Computed values

Compound	Space group	System	Functional	Remark	Result
Ce3PaSc2	I41/amd	no spin	DFT-r2SCAN	-	calculated density 8.00 g cm⁻³; cohesive energy 4.26 eV atom⁻¹; total density of states (TDOS) at EF 2.906 per eV per atom
BiCdBaAs	I4/mmm	-	DFT-r2SCAN	-	mean atomic volume 30.8 Å³/atom
Cr₂MnO₆	P4₂/mnm	-	r2SCAN+U	-	maximum local magnetic moment 2.70 Bohr magnetons; saturation magnetization 0.96 T; Fermi-level spin polarization magnitude 100 %; min(E_non-FM) − EFM 36.2 meV per magnetic atom
MnTiSb₂	P-3m1	-	DFT-r2SCAN	-	maximum local magnetic moment 3.93 Bohr magnetons; saturation magnetization 0.60 T; Fermi-level spin polarization magnitude 4 %; min(E_non-FM) − EFM 30 meV per magnetic atom
K₆O₄	C2/m	-	DFT-HSE06	-	calculated direct gap Eg^dir 3.54 eV
In3SnTeBr3	Pmm2	-	HSEsol	-	ΔEf -0.55 eV atom⁻¹
NbScC₂	P4/mmm	no spin	DFT-r2SCAN	-	mean atomic volume 11.7 Å³/atom
LaRbF₄	Pnma	-	DFT-HSE06	-	total magnetic moment per atom 0.00 μ_B/atom
BeLi₄N₂	P6₃/mmc	-	DFT-r2SCAN	-	mean atomic volume 9.2 Å³/atom
AlCo₂Th₂C	Immm	-	DFT-r2SCAN	-	maximum local magnetic moment 1.00 Bohr magnetons; saturation magnetization 0.00 T; Fermi-level spin polarization magnitude 0.0 %; min(E_non-FM) − EFM -10 meV per magnetic atom
ZnCu₆Pd	P4/mmm	-	DFT-r2SCAN	-	bulk modulus B0 161 GPa
LiMoSe2	F-43m	-	DFT-HSE06	-	calculated direct gap Eg^dir 1.71 eV
Gd2RuGe2	C2/m	-	DFT-r2SCAN	-	calculated electronic band gap 0.00 eV
Heusler InNi₂Mg	-	metal: Mg, role: anode	DFT-r2SCAN	-	average voltage vs. Mg down to 0.05 V 0.10 V; Mg storage capacity down to 0.05 V 104 mAh/g; volume change on Mg uptake down to 0.05 V 23 %
Ba₃SiO₂	Pm	-	DD-r2SCANH with spin-orbit coupling	-	calculated electronic band gap 1.06 eV
GaBiY₂O₆	Cmc2₁	-	DFT-HSE06	-	calculated electronic band gap 4.26 eV
RhFe₂P	I-4	double counting: fixed, kelvin: 600	PBEsol+DMFT at 600 K with a fixed double counting, paramagnetic	-	Eg (DMFT, paramagnetic) 0.0 eV; largest long-time local moment (z component, paramagnetic DMFT) 1.9 Bohr magnetons; largest instantaneous local magnetic moment along one axis from DMFT 2.43 Bohr magnetons
Be3Sc2S6	P2/m	-	DFT-r2SCAN	-	total magnetic moment per atom 0.00 μ_B/atom
Sc₂Sr₃O₅Cl₂	I4mm	-	DFT-HSE06	-	total magnetic moment per atom 0.00 μ_B/atom
LaRb₃Br₆	R-3c	-	DFT-r2SCAN	-	mean atomic volume 42.2 Å³/atom
YMnNi	Imma	double counting: fixed, kelvin: 600	PBEsol+DMFT at 600 K with a fixed double counting	-	proportion of states on the magnetic ions at the poorer edge of the DMFT band gap, defined as 0 if the gap is absent or set by a broad band 0.0 %
HoCsS₂	I4/mcm	-	DFT-HSE06	4f levels left out	calculated electronic band gap 3.53 eV
CuK₃Te₂	R32	-	HSE06 under pressure (with r2SCAN's cells and pressures)	-	derivative of the HSE06 energy gap with respect to ln V -2.43 eV; volume deformation potential aV of the smallest direct HSE06 gap -2.93 eV
SrMg4S5	R-3m	-	DFT-HSE06	-	calculated direct gap Eg^dir 4.04 eV